Relaxed structures from a DFT study of Ag on Si's site at the Frank partial of interstitial type in Si (Fd-3m)

They can include metastable forms and reference structures, such as a clean host or a free molecule. Learned potentials proposed many of the starting structures, and made any amorphous part.

The defect in the dipole's cell (AgSi623, charge -1), relaxed in r2SCAN with forces of up to 0.15 eV/Å left:
624
Lattice="20.0514 -20.3168 -0.0005 20.2121 20.3168 -0.0013 0 0 15.3992" pbc="T T T"
Si 25.357 -12.395 0.021
Si 18.645 -9.764 0.015
Si 20.891 -9.019 0.039
Si 14.14 -6.762 0.037
Si 25.552 6.814 0.038
Si 18.797 9.022 0.042
Si 25.575 9.199 0
Si 21.045 9.774 0.019
Si 14.335 12.401 0.024
Si 25.372 -10.052 0.061
Si 27.657 -9.524 0.108
Si 27.654 -7.143 0.126
Si 20.913 -6.672 0.082
Si 29.92 -6.566 0.14
Si 23.188 -5.991 0.106
Si 16.372 -5.893 0.066
Si 23.23 -3.623 0.15
Si 16.385 -3.515 0.119
Si 11.799 -2.811 0.118
Si 18.662 -2.737 0.133
Ag 27.988 2.687 0.103
Si 21.024 2.751 0.136
Si 23.294 3.533 0.133
Si 16.449 3.605 0.145
Si 23.325 5.916 0.069
Si 16.494 5.981 0.104
Si 9.777 6.56 0.135
Si 18.773 6.671 0.083
Si 12.042 7.141 0.123
Si 12.039 9.522 0.107
Si 14.322 10.057 0.062
Si 29.936 -4.176 0.186
Si 25.506 -2.925 0.184
Si 18.712 -0.365 0.199
Si 20.986 0.377 0.203
Si 14.164 2.894 0.171
Si 9.757 4.164 0.178
Si 25.536 -0.529 0.324
Si 14.175 0.473 0.283
Si 11.915 -0.295 0.425
Si 27.781 0.199 0.537
Si 8.299 -1.338 1.47
Si 31.351 1.366 1.456
Si 6.012 -1.135 1.594
Si 33.723 -1.109 1.645
Si 33.642 1.155 1.599
Si 19.742 -19.146 1.746
Si 35.833 -1.939 1.734
Si 5.952 1.127 1.651
Si 3.842 1.956 1.735
Si 37.807 1.979 1.727
Si 31.136 3.672 1.738
Si 22.085 18.351 1.728
Si 19.938 19.16 1.746
Si 17.56 -15.996 1.828
Si 19.754 -15.205 1.849
Si 13.079 -13.209 1.848
Si 6.385 -4.764 1.837
Si 8.503 -3.633 1.836
Si 33.281 4.779 1.809
Si 28.846 7.194 1.847
Si 22.128 16.01 1.832
Si 24.118 -16.061 1.866
Si 26.442 -13.253 1.945
Si 19.752 -12.875 1.892
Si 15.261 -12.233 1.877
Si 21.986 -12.148 1.917
Si 15.272 -9.875 1.918
Si 10.808 -9.576 1.877
Si 17.499 -9.021 1.943
Si 10.855 -7.196 1.881
Si 33.327 -4.73 1.899
Si 35.621 -4.241 1.87
Si 6.362 4.739 1.896
Si 26.715 6.019 1.936
Si 22.193 9.034 1.947
Si 28.888 9.578 1.874
Si 24.419 9.898 1.924
Si 17.703 12.156 1.921
Si 24.428 12.254 1.885
Si 19.937 12.886 1.897
Si 26.613 13.227 1.861
Si 13.251 13.261 1.949
Si 19.933 15.218 1.852
Si 28.741 -10.442 2.036
Si 22.007 -9.814 1.961
Si 24.282 -9.19 1.989
Si 31.002 -7.501 2.049
Si 24.303 -6.83 2.028
Si 17.516 -6.659 1.988
Si 12.977 -6.031 1.966
Si 19.777 -5.887 2.01
Si 12.967 -3.595 2.033
Si 26.606 3.582 1.974
Si 19.913 5.894 2.012
Si 22.175 6.672 1.99
Si 15.388 6.828 2.026
Si 8.694 7.495 2.045
Si 15.409 9.191 1.99
Si 17.684 9.82 1.964
Si 10.957 10.439 2.037
Si 26.583 -6.216 2.058
Si 26.619 -3.816 2.097
Si 19.809 -3.524 2.056
Si 22.094 -2.797 2.076
Si 15.227 -2.737 2.051
Si 22.116 -0.42 2.139
Si 17.57 0.421 2.131
Si 24.4 2.733 2.085
Si 17.59 2.799 2.075
Si 10.793 3.156 2.138
Si 19.875 3.53 2.059
Si 13.071 3.8 2.087
Si 13.108 6.207 2.052
Si 28.909 -3.215 2.176
Si 15.304 -0.341 2.181
Si 24.378 0.33 2.188
Si 10.878 0.718 2.425
Si 28.814 -0.819 2.458
Si 8.826 -0.068 3.332
Si 30.847 0.072 3.319
Si 5.034 -1.924 3.541
Si 34.641 1.941 3.536
Si 32.528 -1.584 3.568
Si 2.879 -1.156 3.643
Si 36.797 1.174 3.641
Si 7.154 1.597 3.571
Si 20.756 -18.343 3.675
Si 36.836 -1.14 3.658
Si 2.842 1.156 3.659
Si 29.944 4.157 3.721
Si 34.495 4.233 3.726
Si 18.923 18.358 3.675
Si 20.831 -16.001 3.769
Si 23.047 -15.264 3.793
Si 16.456 -15.23 3.754
Si 23.078 -12.951 3.839
Si 16.428 -12.908 3.798
Si 18.641 -12.101 3.821
Si 11.951 -10.237 3.804
Si 14.112 -9.168 3.845
Si 9.707 -6.541 3.796
Si 5.18 -4.213 3.752
Si 9.727 -4.151 3.784
Si 32.243 -3.872 3.822
Si 7.447 3.881 3.817
Si 29.978 6.55 3.775
Si 32.116 7.715 3.776
Si 25.581 9.175 3.843
Si 27.743 10.244 3.8
Si 21.049 12.114 3.826
Si 27.785 12.61 3.787
Si 23.261 12.924 3.806
Si 16.613 12.961 3.843
Si 23.223 15.245 3.764
Si 16.64 15.276 3.797
Si 18.856 16.015 3.772
Si 25.357 -12.396 3.871
Si 25.372 -10.054 3.912
Si 18.648 -9.761 3.865
Si 20.896 -9.013 3.889
Si 14.131 -6.775 3.888
Si 20.921 -6.662 3.932
Si 16.365 -5.902 3.916
Si 27.869 2.808 3.891
Si 23.327 5.906 3.915
Si 18.773 6.67 3.934
Si 25.566 6.777 3.87
Si 18.797 9.021 3.892
Si 21.045 9.773 3.869
Si 14.322 10.057 3.913
Si 14.334 12.401 3.874
Si 27.657 -9.525 3.959
Si 27.655 -7.146 3.979
Si 29.925 -6.583 4.001
Si 23.199 -5.975 3.955
Si 23.242 -3.599 3.998
Si 16.38 -3.522 3.97
Si 25.529 -2.894 4.028
Si 11.799 -2.813 3.968
Si 18.656 -2.742 3.984
Si 21.007 2.746 4
Si 14.164 2.894 4.022
Si 23.271 3.526 3.997
Si 16.449 3.604 3.998
Si 9.759 4.164 4.028
Si 16.495 5.98 3.955
Si 9.778 6.56 3.985
Si 12.042 7.141 3.974
Si 12.039 9.522 3.959
Si 29.94 -4.199 4.056
Si 25.516 -0.471 4.139
Si 18.705 -0.37 4.051
Si 20.977 0.372 4.055
Si 14.175 0.472 4.133
Si 11.914 -0.296 4.276
Si 27.784 0.28 4.27
Si 8.3 -1.338 5.319
Si 31.376 1.34 5.31
Si 6.013 -1.134 5.443
Si 33.666 1.149 5.441
Si 33.73 -1.114 5.497
Si 5.953 1.127 5.5
Si 19.742 -19.145 5.595
Si 35.84 -1.943 5.585
Si 3.843 1.956 5.585
Si 37.807 1.98 5.575
Si 31.162 3.643 5.639
Si 22.083 18.354 5.577
Si 19.936 19.161 5.595
Si 24.122 -16.062 5.713
Si 17.556 -15.994 5.672
Si 19.752 -15.204 5.696
Si 13.072 -13.212 5.699
Si 19.754 -12.873 5.741
Si 15.258 -12.235 5.726
Si 10.807 -9.578 5.73
Si 10.854 -7.198 5.73
Si 6.385 -4.768 5.684
Si 33.327 -4.729 5.749
Si 35.622 -4.243 5.72
Si 8.503 -3.634 5.685
Si 6.365 4.739 5.745
Si 33.289 4.777 5.661
Si 28.839 7.206 5.717
Si 28.885 9.586 5.727
Si 24.431 12.245 5.731
Si 19.937 12.886 5.746
Si 26.614 13.223 5.707
Si 19.933 15.218 5.701
Si 22.126 16.013 5.68
Si 26.443 -13.253 5.795
Si 21.988 -12.145 5.766
Si 15.27 -9.877 5.767
Si 22.011 -9.81 5.811
Si 24.286 -9.183 5.838
Si 17.499 -9.021 5.792
Si 17.517 -6.659 5.837
Si 12.975 -6.034 5.816
Si 26.719 6.036 5.801
Si 22.181 6.668 5.839
Si 22.195 9.03 5.796
Si 15.409 9.191 5.84
Si 17.684 9.82 5.814
Si 24.425 9.886 5.768
Si 17.703 12.156 5.77
Si 13.251 13.261 5.8
Si 28.741 -10.443 5.887
Si 31.004 -7.506 5.908
Si 24.308 -6.82 5.877
Si 26.589 -6.202 5.906
Si 19.78 -5.884 5.86
Si 26.623 -3.794 5.945
Si 12.966 -3.597 5.883
Si 19.812 -3.52 5.905
Si 22.101 -2.79 5.926
Si 15.226 -2.738 5.902
Si 24.463 2.744 5.908
Si 17.585 2.797 5.932
Si 19.869 3.528 5.919
Si 26.726 3.595 5.86
Si 13.07 3.799 5.938
Si 19.916 5.892 5.862
Si 13.108 6.205 5.902
Si 15.388 6.827 5.876
Si 8.695 7.495 5.895
Si 10.958 10.436 5.892
Si 28.902 -3.153 5.999
Si 22.125 -0.413 5.986
Si 15.302 -0.342 6.032
Si 24.393 0.347 6.04
Si 17.567 0.42 5.984
Si 10.792 3.156 5.988
Si 28.809 -0.709 6.289
Si 10.878 0.718 6.276
Si 8.826 -0.068 7.181
Si 30.861 0.084 7.188
Si 5.034 -1.924 7.389
Si 32.534 -1.582 7.421
Si 7.153 1.596 7.421
Si 34.644 1.938 7.389
Si 20.757 -18.343 7.524
Si 2.879 -1.157 7.492
Si 36.838 -1.141 7.51
Si 2.843 1.155 7.509
Si 36.801 1.173 7.49
Si 18.925 18.357 7.525
Si 20.839 -16.001 7.611
Si 23.053 -15.262 7.639
Si 16.459 -15.23 7.601
Si 16.428 -12.907 7.646
Si 9.706 -6.54 7.645
Si 5.18 -4.213 7.598
Si 9.726 -4.15 7.633
Si 29.964 4.162 7.609
Si 34.499 4.23 7.578
Si 29.984 6.554 7.636
Si 32.12 7.718 7.63
Si 27.784 12.614 7.637
Si 23.26 12.927 7.648
Si 23.223 15.247 7.608
Si 16.641 15.275 7.648
Si 18.857 16.014 7.622
Si 23.081 -12.949 7.688
Si 25.359 -12.392 7.72
Si 18.642 -12.1 7.669
Si 11.953 -10.234 7.656
Si 18.649 -9.759 7.714
Si 14.115 -9.166 7.695
Si 20.898 -9.01 7.738
Si 14.133 -6.774 7.737
Si 32.245 -3.869 7.672
Si 7.445 3.881 7.668
Si 25.569 6.78 7.732
Si 18.797 9.021 7.741
Si 25.582 9.177 7.696
Si 21.046 9.772 7.717
Si 27.742 10.249 7.654
Si 21.049 12.113 7.673
Si 14.335 12.401 7.725
Si 16.614 12.961 7.693
Si 25.375 -10.048 7.761
Si 27.659 -9.519 7.808
Si 27.655 -7.136 7.828
Si 20.923 -6.659 7.781
Si 29.919 -6.553 7.842
Si 23.203 -5.97 7.806
Si 16.368 -5.9 7.766
Si 23.246 -3.593 7.849
Si 16.383 -3.519 7.82
Si 11.798 -2.813 7.818
Si 18.661 -2.739 7.834
Si 21.04 2.749 7.841
Si 27.893 2.825 7.83
Si 23.323 3.529 7.836
Si 23.333 5.91 7.769
Si 16.495 5.98 7.805
Si 9.777 6.56 7.835
Si 18.774 6.67 7.783
Si 12.042 7.138 7.824
Si 12.04 9.517 7.81
Si 14.322 10.057 7.763
Si 29.933 -4.153 7.893
Si 25.532 -2.884 7.881
Si 18.712 -0.366 7.9
Si 20.989 0.376 7.905
Si 14.161 2.894 7.874
Si 16.446 3.604 7.851
Si 9.757 4.163 7.878
Si 25.521 -0.459 7.998
Si 14.174 0.472 7.984
Si 11.914 -0.296 8.126
Si 27.782 0.305 8.149
Si 8.299 -1.337 9.168
Si 31.386 1.353 9.177
Si 6.011 -1.135 9.293
Si 33.674 1.15 9.298
Si 19.743 -19.146 9.444
Si 35.839 -1.943 9.436
Si 33.729 -1.113 9.355
Si 5.952 1.126 9.351
Si 3.842 1.956 9.434
Si 37.808 1.98 9.426
Si 22.086 18.351 9.426
Si 19.94 19.159 9.445
Si 17.576 -15.994 9.511
Si 19.767 -15.203 9.538
Si 6.383 -4.762 9.532
Si 8.502 -3.632 9.534
Si 31.184 3.654 9.517
Si 33.308 4.784 9.518
Si 22.129 16.01 9.53
Si 24.118 -16.062 9.564
Si 26.442 -13.253 9.644
Si 13.081 -13.206 9.552
Si 19.758 -12.871 9.588
Si 15.265 -12.231 9.576
Si 21.991 -12.143 9.615
Si 15.274 -9.873 9.617
Si 10.81 -9.572 9.581
Si 17.502 -9.017 9.642
Si 10.856 -7.193 9.58
Si 33.327 -4.728 9.602
Si 35.622 -4.243 9.569
Si 6.362 4.739 9.596
Si 28.846 7.215 9.577
Si 22.194 9.033 9.644
Si 28.888 9.594 9.579
Si 24.418 9.902 9.609
Si 17.704 12.156 9.62
Si 24.427 12.257 9.575
Si 19.938 12.886 9.595
Si 26.611 13.23 9.554
Si 13.251 13.262 9.648
Si 19.934 15.217 9.551
Si 28.741 -10.441 9.735
Si 22.013 -9.808 9.66
Si 24.288 -9.18 9.688
Si 31.001 -7.498 9.746
Si 24.31 -6.817 9.727
Si 17.52 -6.655 9.686
Si 12.977 -6.031 9.665
Si 19.783 -5.88 9.709
Si 12.967 -3.594 9.733
Si 19.918 5.893 9.711
Si 26.724 6.053 9.671
Si 22.18 6.669 9.69
Si 15.388 6.828 9.725
Si 8.694 7.496 9.744
Si 15.41 9.191 9.689
Si 17.684 9.821 9.663
Si 10.956 10.441 9.734
Si 26.59 -6.197 9.756
Si 26.626 -3.788 9.799
Si 19.817 -3.516 9.755
Si 22.105 -2.785 9.779
Si 15.228 -2.736 9.751
Si 22.132 -0.407 9.84
Si 17.575 0.422 9.833
Si 17.598 2.799 9.775
Si 24.48 2.752 9.778
Si 10.79 3.156 9.838
Si 19.889 3.529 9.761
Si 26.741 3.616 9.779
Si 13.068 3.799 9.788
Si 13.108 6.205 9.752
Si 28.903 -3.14 9.858
Si 15.307 -0.34 9.881
Si 24.399 0.354 9.902
Si 10.877 0.718 10.125
Si 28.807 -0.694 10.167
Si 8.825 -0.069 11.032
Si 30.864 0.097 11.053
Si 5.034 -1.925 11.24
Si 34.649 1.941 11.246
Si 32.529 -1.58 11.277
Si 2.879 -1.158 11.343
Si 36.802 1.17 11.341
Si 7.152 1.596 11.271
Si 20.755 -18.343 11.375
Si 16.497 -15.224 11.439
Si 36.841 -1.143 11.359
Si 2.841 1.155 11.359
Si 34.551 4.237 11.411
Si 18.927 18.356 11.374
Si 20.83 -16.001 11.466
Si 23.047 -15.264 11.492
Si 23.078 -12.951 11.538
Si 16.439 -12.902 11.494
Si 18.649 -12.096 11.517
Si 11.958 -10.227 11.507
Si 14.119 -9.161 11.545
Si 9.707 -6.534 11.494
Si 5.181 -4.214 11.45
Si 9.726 -4.145 11.482
Si 32.243 -3.869 11.523
Si 7.444 3.881 11.518
Si 29.992 4.177 11.484
Si 29.995 6.568 11.495
Si 32.13 7.727 11.482
Si 25.573 9.21 11.536
Si 27.74 10.266 11.5
Si 21.049 12.114 11.523
Si 27.782 12.626 11.483
Si 23.261 12.924 11.501
Si 16.614 12.961 11.542
Si 23.224 15.245 11.461
Si 16.641 15.275 11.497
Si 18.858 16.013 11.472
Si 25.357 -12.394 11.569
Si 25.373 -10.052 11.61
Si 18.653 -9.756 11.563
Si 20.901 -9.008 11.587
Si 14.135 -6.77 11.587
Si 20.925 -6.657 11.631
Si 16.37 -5.897 11.615
Si 23.331 5.917 11.622
Si 18.774 6.671 11.632
Si 25.552 6.828 11.57
Si 18.798 9.022 11.59
Si 21.046 9.773 11.566
Si 14.322 10.058 11.612
Si 14.335 12.402 11.574
Si 27.657 -9.522 11.656
Si 27.654 -7.141 11.676
Si 29.92 -6.565 11.683
Si 23.204 -5.968 11.656
Si 29.934 -4.174 11.738
Si 23.25 -3.591 11.702
Si 16.385 -3.517 11.669
Si 25.536 -2.882 11.737
Si 11.799 -2.81 11.667
Si 18.663 -2.736 11.684
Si 21.045 2.753 11.693
Si 14.164 2.894 11.721
Si 23.329 3.535 11.698
Si 16.45 3.604 11.694
Si 9.756 4.164 11.728
Si 16.495 5.981 11.653
Si 9.777 6.561 11.684
Si 12.041 7.142 11.673
Si 12.038 9.523 11.657
Si 18.719 -0.363 11.751
Si 20.998 0.379 11.761
Si 14.175 0.473 11.832
Si 27.916 2.852 11.768
Si 25.526 -0.456 11.86
Si 11.914 -0.294 11.975
Si 27.783 0.308 12.043
Si 8.299 -1.338 13.019
Si 31.378 1.372 13.043
Si 6.011 -1.135 13.143
Si 33.665 1.151 13.15
Si 33.732 -1.112 13.205
Si 5.952 1.126 13.201
Si 19.741 -19.146 13.296
Si 35.841 -1.943 13.285
Si 3.842 1.956 13.284
Si 37.805 1.979 13.278
Si 33.373 4.8 13.337
Si 22.085 18.351 13.277
Si 19.938 19.16 13.296
Si 24.117 -16.062 13.415
Si 17.561 -15.995 13.374
Si 19.755 -15.205 13.397
Si 13.1 -13.194 13.398
Si 19.753 -12.874 13.441
Si 15.276 -12.223 13.423
Si 10.814 -9.557 13.43
Si 10.857 -7.184 13.428
Si 6.385 -4.764 13.385
Si 35.622 -4.244 13.419
Si 8.503 -3.633 13.385
Si 31.28 3.689 13.352
Si 6.361 4.739 13.446
Si 28.857 7.255 13.425
Si 28.891 9.621 13.423
Si 24.428 12.254 13.432
Si 19.938 12.886 13.445
Si 26.613 13.227 13.409
Si 19.934 15.217 13.401
Si 22.128 16.01 13.381
Si 26.442 -13.253 13.494
Si 21.987 -12.147 13.465
Si 15.28 -9.867 13.466
Si 22.009 -9.812 13.51
Si 24.284 -9.187 13.537
Si 17.506 -9.014 13.491
Si 17.522 -6.652 13.536
Si 12.98 -6.026 13.515
Si 33.327 -4.729 13.451
Si 26.717 6.136 13.498
Si 22.175 6.674 13.54
Si 22.193 9.036 13.495
Si 15.409 9.191 13.539
Si 17.684 9.821 13.513
Si 24.42 9.9 13.469
Si 17.704 12.157 13.47
Si 13.251 13.262 13.498
Si 28.74 -10.442 13.585
Si 31 -7.497 13.596
Si 24.306 -6.825 13.577
Si 26.586 -6.206 13.604
Si 19.784 -5.879 13.559
Si 26.63 -3.803 13.649
Si 12.968 -3.591 13.582
Si 19.819 -3.513 13.604
Si 22.107 -2.783 13.63
Si 15.229 -2.735 13.601
Si 17.592 2.799 13.622
Si 24.505 2.769 13.644
Si 19.878 3.53 13.606
Si 13.07 3.8 13.636
Si 26.728 3.761 13.646
Si 19.914 5.895 13.56
Si 13.108 6.207 13.6
Si 15.388 6.828 13.575
Si 8.694 7.496 13.594
Si 10.956 10.442 13.585
Si 28.913 -3.163 13.69
Si 22.15 -0.401 13.695
Si 15.305 -0.34 13.73
Si 17.571 0.422 13.68
Si 10.792 3.156 13.687
Si 24.427 0.356 13.776
Si 28.787 -0.743 14.042
Si 10.877 0.718 13.975
Si 8.826 -0.068 14.882
Si 30.831 0.086 14.892
Si 5.034 -1.925 15.09
Si 32.516 -1.577 15.116
Si 7.153 1.596 15.12
Si 34.639 1.939 15.099
Si 20.756 -18.343 15.225
Si 2.879 -1.158 15.193
Si 36.839 -1.141 15.21
Si 2.842 1.155 15.209
Si 36.795 1.172 15.193
Si 29.982 4.257 15.188
Si 18.925 18.357 15.225
Si 20.831 -16.001 15.318
Si 23.047 -15.264 15.343
Si 16.467 -15.23 15.307
Si 16.43 -12.909 15.349
Si 9.708 -6.537 15.346
Si 5.181 -4.214 15.301
Si 9.727 -4.148 15.334
Si 34.512 4.232 15.287
Si 30.046 6.594 15.315
Si 32.148 7.762 15.322
Si 27.784 12.619 15.339
Si 23.224 15.246 15.312
Si 16.64 15.275 15.348
Si 18.857 16.014 15.322
Si 23.077 -12.951 15.388
Si 18.641 -12.103 15.37
Si 11.973 -10.205 15.353
Si 14.127 -9.148 15.394
Si 32.244 -3.867 15.371
Si 7.445 3.881 15.367
Si 27.742 10.257 15.356
Si 21.049 12.115 15.375
Si 23.261 12.925 15.354
Si 16.613 12.961 15.393
